Calculated properties

Al1 Ca1 F6 Li1 (P3̄1c, No. 163) was studied in vdW-DF2, where its calculated bandgap energy equals 7.85 eV. In the lab, Al1 Ca1 F6 Li1 (P-31c) shows an optical gap of 10.7 eV (optical absorption edge).

Al1 Fe1 La2 O6 (Fm3̄m, No. 225) (at a pressure of 5 GPa) was studied in HSE (remark: doubtful: the step to a band edge, which was taken from another method's bands, may not hold here), where its calculated bandgap energy equals 0.39 eV.

ordered Hf₀.₂₅Zr₀.₇₅O₂ (Immm, No. 71) was studied in GGA-PBEsol, where its calculated bandgap energy equals 3.56 eV.

A two-dimensional (2D) nanosheet of Mg1 O1 was studied in HSE03, where its calculated bandgap energy equals 4.02 eV.